Computed values

When the first transition state in the aqueous cleavage of the Si-Si bond of Si(OSiH3)3-SiH3 (a cluster model of silicon under its native oxide) by F⁻ (3 further explicit waters, etchant at 1 mol/L, associative path; at this point: Si-F forms) is calculated with B3LYP-D4/C-PCM, the interatomic distance r(Si-Si) for the bond to the departing group is 2.323 Å, the abs(ν_imag) is 76 cm^-1, the length of the forming Si–F bond is 2.230 Å and the angle θ between the incipient bond and the bond to the leaving group (LG) is 74 deg.
We ran B3LYP-D4/C-PCM on the second intermediate in the aqueous cleavage of the Si-Si bond of Si(BH3⁻)(SiH3)(OH)-SiH3 (a cluster model of silicon with boron) by OH⁻ (3 further explicit waters, etchant at 1 mol/L, associative path; at this point: with the bond broken and a new group on the center) (remark: continuum solvation is poor at so high a charge) and found that its interatomic distance r(Si-Si) for the bond to the departing group is 4.280 Å.
When the intermediate in the aqueous cleavage of the Si-Si bond of SiH(OH)-SiH2 in the ring SiH(OH)(SiH2)4 (a cluster model of amorphous silicon) by OH⁻ (3 further explicit waters, etchant at 1 mol/L, direct path with no adduct; at this point: with the bond broken and a new group on the center) is calculated with B3LYP-D4/C-PCM, the interatomic distance r(Si-Si) for the bond to the departing group is 4.206 Å.
When the transition state in the aqueous cleavage of the Si-Si bond of SiH3-SiH3 (a cluster model of silicon) by acid hydrolysis with H3O⁺ (3 further explicit waters, etchant at 1 mol/L, direct path with no adduct; at this point: Si-O forms, Si-Si breaks and 2 H transfers) is calculated with B3LYP-D4/C-PCM, the interatomic distance r(Si-Si) for the bond to the departing group is 2.916 Å, the abs(ν_imag) is 889 cm^-1, the length of the forming Si–O bond is 1.836 Å and the angle θ between the incipient bond and the bond to the leaving group (LG) is 170 deg.
When the transition state of the gas-phase oxidative addition Ru(CH2CHCHCH2)(CO)2 + Si2H6 → Ru(CH2CHCHCH2)(SiH3)2(CO)2 (singlet path) is calculated with ωB97X-D3(BJ), the length of the Si-Si bond being cleaved is 2.35 Å, the Mayer bond order (MBO) of the Si–Si bond being broken is 0.86, the Ru-Si distance (shorter forming bond) is 2.80 Å, the Ru-Si Mayer bond order (shorter forming bond) is 0.25, the Ru-Si distance (longer forming bond) is 3.03 Å and the Ru-Si Mayer bond order (longer forming bond) is 0.16.
When the second intermediate in the aqueous cleavage of the Si-Si bond of Si(SiH3)2(OH)-SiH3 (a cluster model of silicon) by HF (4 further explicit waters, etchant at 1 mol/L, associative path; at this point: with the bond broken and a new group on the center) is calculated with B3LYP-D4/C-PCM, the interatomic distance r(Si-Si) for the bond to the departing group is 4.149 Å, the silicon–fluorine distance in the new bond is 1.657 Å and the new bond–leaving group bond angle is 103 deg.
When the first intermediate in the aqueous cleavage of the Si-Si bond of Si(OH)3-SiH3 (a cluster model of silicon) by F⁻ with NH4⁺ (3 further explicit waters, etchant at 1 mol/L, its parts already together, associative path; at this point: adduct) is calculated with B3LYP-D4/C-PCM, the interatomic distance r(Si-Si) for the bond to the departing group is 2.358 Å, the silicon–fluorine distance in the new bond is 1.791 Å and the new bond–leaving group bond angle is 86 deg.
We ran B3LYP-D4/C-PCM on the first transition state in the aqueous oxidation of the Si-Si bond of SiH2(OH)-SiH(SiH3)2 (a cluster model of silicon) by H2O2 (3 further explicit waters, etchant at 1 mol/L, multistep oxidation; at this point: Si-O forms and H transfer) and found that its interatomic distance r(Si-Si) for the bond to the departing group is 2.362 Å, its abs(ν_imag) is 246 cm^-1, its length of the forming Si–O bond is 1.975 Å and its angle θ between the incipient bond and the bond to the leaving group (LG) is 86 deg.
We ran B3LYP-D4/C-PCM on the first intermediate in the aqueous cleavage of the Si-Si bond of SiH2(OH)-SiH2PH2 (a cluster model of phosphorus-doped silicon) by OH⁻ (3 further explicit waters, etchant at 1 mol/L, associative path; at this point: adduct) and found that its interatomic distance r(Si-Si) for the bond to the departing group is 2.374 Å.
When the intermediate in the aqueous oxidation of the Si-Si bond of SiF2-Si on an edge of a ten-atom cage cut from silicon and capped with H, as on a (100) face (a cluster model of silicon) by HO2⁻ (3 further explicit waters, etchant at 1 mol/L, multistep oxidation; at this point: adduct) is calculated with B3LYP-D4/C-PCM, the interatomic distance r(Si-Si) for the bond to the departing group is 2.357 Å, the silicon–oxygen distance in the new bond is 1.800 Å and the new bond–leaving group bond angle is 96 deg.
We ran B3LYP-D4/C-PCM on aqueous Si(OH)3-SiH2BH3⁻ (before any attack on the bond shown by the dash) (remark: continuum solvation is poor at so high a charge) and found that its interatomic distance r(Si-Si) for the bond to the departing group is 2.339 Å.
We ran B3LYP-D4/C-PCM on the first intermediate in the aqueous cleavage of the Si-Si bond of SiH(SiH3)2-SiH3 (a cluster model of silicon) by F⁻ with NH4⁺ (3 further explicit waters, etchant at 1 mol/L, its parts already together, associative path; at this point: adduct) and found that its interatomic distance r(Si-Si) for the bond to the departing group is 2.344 Å, its silicon–fluorine distance in the new bond is 1.912 Å and its new bond–leaving group bond angle is 91 deg.